{"formula": "Ga2RhHf2", "sg": "C2/m, No. 12", "xc": "r2SCAN", "CIELAB lightness L*": 77, "CIELAB a*": 2, "yellowness (b*)": 6, "CIELAB chroma": 6}
{"formula": "AlYb2Si2", "sg": "P4/mbm, No. 127", "xc": "r2SCAN", "CIELAB lightness L*": 72, "CIELAB a*": 2, "yellowness (b*)": -6, "CIELAB chroma": 6}